Simulation summary

ReVS₄ (space group Cm, monoclinic), pressurized to 4 GPa
functional: LDA
calculated band gap: 0.00 eV

AgCu2GaTe4 (space group I-42m)
functional: HSE06
calculated band gap: 0.00 eV

BiCu₂Sr₂Sb (space group P4̄m2, tetragonal)
functional: HISS+SOC
calculated band gap: 0.00 eV

C₁₅H₂₆O₃S (space group P1, triclinic)
functional: evGW0@r2SCAN
calculated band gap: 7.38 eV

Al₆NiIrTi₄ (space group Imm2, orthorhombic)
functional: PBEsol
calculated band gap: 0.00 eV

Zn₂Pb₂S₃Te (space group Amm2, orthorhombic), pressurized to 2 GPa
functional: HSE06
calculated band gap: 0.79 eV

ZrFeF₆ (space group P4/mmm, tetragonal), P4/mmm-type order, 33% pairs of dissimilar atoms
functional: PBEsol+DMFT
calculated band gap: 0.77 eV

cristobalite-type GeO₂ (space group P4₁2₁2, tetragonal), -2.4% strain along the [110] axis, no transverse cell relaxation
functional: evGW0@r2SCAN
calculated band gap: 6.69 eV
measured: unstrained GeO2 (rutile, P42/mnm): band gap 4.6 eV

SmAgSe₂ (space group R3̄m, rhombohedral)
functional: PBEsol
calculated band gap: 0.00 eV

Mn₂CuIO₆ (space group R3, rhombohedral)
functional: HSE06
calculated band gap: 0.90 eV

S (space group P2₁/c, monoclinic), pressurized to 8 GPa
functional: r2SCAN+D3(BJ)
calculated band gap: 2.03 eV
measured: S (Fddd) at ambient pressure: band gap 2.6 eV (300 K)

Cu3Fe2Co (space group Pm)
functional: PBEsol+DMFT
calculated band gap: 0.00 eV

AlNi (space group R3̄m, rhombohedral)
functional: LAK
calculated band gap: 0.00 eV
measured: AlNi (CsCl structure, Pm-3m): band gap 0 eV (metallic, no gap)

Ga₃Sb₄BN₈ (space group P3m1, trigonal), lattice fixed to that of Ga₃Al₄BN₈
functional: HSE06
calculated band gap: 0.00 eV

Hg₃SeTe₂ (space group I4̄m2, tetragonal), pressurized to 6 GPa
functional: PBEsol+D3(BJ)
calculated band gap: 0.00 eV

NiCo₂Fe (space group I4̄m2, tetragonal), under biaxial strain of +1.6% in the (001) plane
functional: HSE06
calculated band gap: 0.00 eV

Mg₃Rh₂ (space group P3̄m1, trigonal), lattice fixed to that of Rh₂In₃
functional: HSE12s
calculated band gap: 0.00 eV

ordered PtS₁.₆Se₀.₄ (space group P3̄m1, trigonal), +3% strain along the [11̄00] axis, no transverse cell relaxation
functional: HSE06+D3
calculated band gap: 1.02 eV

rock-salt YN (space group Fm-3m), +0.75% uniaxial strain along [001]
functional: HSE06
calculated band gap: 1.07 eV
measured: unstrained YN (Fm-3m): band gap 1.5 eV

Pt₆TiY (space group P4/mmm, tetragonal), under +3.38% shear between [110] and [001]
functional: HSE03
calculated band gap: 0.00 eV

Na6AsPS8 (space group Pm)
functional: r2SCAN+rVV10
calculated band gap: 2.56 eV

B8 AlAs, under biaxial strain of -2% in the (0001) plane
functional: AM05
calculated band gap: 0.00 eV
measured: unstrained AlAs (zinc blende, F-43m): band gap 2.15 eV (300 K, indirect)

NaRb2Ag3BiSb (space group R3m)
functional: HSE06
calculated band gap: 1.43 eV

VCu₂NaSe₄ (space group P4̄2m, tetragonal)
functional: PBE0
calculated band gap: 2.43 eV